formula & space group & case & method & min. optical phonon freq. at Γ (imag. as negative) [cm⁻¹] \\
\hline
Cd2SSe & P3m1 & +0.5% uniaxial strain along [0001] & LDA & 39.16 \\